H(i) in triclinic In2O(PO4) (P-1, triclinic) was studied in DD-RSH-CAM (remark: further charges may be stable), where its (+/0) CTL above the VBM equals 3.57 eV, its (+/0) CTL below the CBM equals 0.74 eV, its (0/-) CTL above the VBM equals 3.97 eV and its (0/-) CTL below the CBM equals 0.34 eV. The (001) surface of orthorhombic CaAgPO4 (Cmcm, orthorhombic) (outermost layer a half-occupied layer of Ca, subsurface O) was studied in r2SCAN, where its depth of empty surface states below the conduction band minimum equals 0.28 eV and its tensile surface stress τ averaged over in-plane directions equals 0.6 N/m.